Computed values

compound & case & method & remark & closest-approach distance at 1 eV [Å] & closest-approach distance at 3 eV [Å] & closest-approach distance at 10 eV [Å] & closest-approach distance at 30 eV [Å] & closest-approach distance at 100 eV [Å] & closest-approach distance at 300 eV [Å] \\
\hline
pair of neutral Mn and Hg atoms in vacuum & collision: head-on, energy: CM frame, electronic state: lowest found & scalar-relativistic LDA & not checked against measurements & 2.137 & 1.946 & 1.686 & 1.419 & 1.120 & 0.876 \\